Computed values

Task: estimate the PBE result for the (001) facet of rock-salt lead monotelluride (Fm-3m) (16.4-Å-thick slab).
Answer: ionization potential 4.63 eV
In experiments on PbTe (Fm-3m), the ionisation energy is 5 eV (sum of gap and electron affinity).

Q: What does PBE give for a (010) film of GaAl2As3 (about 12 Å thick ({110} on the underlying cubic axes), with Sb for the outermost As)?
A: The ionization potential is 4.57 eV.

Task: estimate the WC result for the (100) facet of titanium orthosilicate (Cmmm) (6.3-Å-thick slab).
Answer: ionization potential 7.80 eV

Task: estimate the LDA result for a sheet of Sb4SeTe5 (P2/m) (2 layers).
Answer: ionization potential 4.81 eV

Q: What does optB86b-vdW give for a freestanding sheet of ordered ZrSe1.5S0.5 (Cm) (2-layer)?
A: The ionization potential is 5.77 eV.

Q: What does r²SCAN+rVV10 give for the (110) facet of thortveitite-type YPS (10.7-Å-thick slab)?
A: The ionization potential is 6.51 eV.

Task: estimate the PBEsol result for the (10-11) facet of CaCd2Sb2 (P-3m1) (14.2-Å-thick slab).
Answer: ionization potential 4.39 eV

Q: What does PBEsol give for the (0001) facet of beta-trisilicon tetranitride (P63/m) (5.9-Å-thick slab)?
A: The ionization potential is 6.21 eV.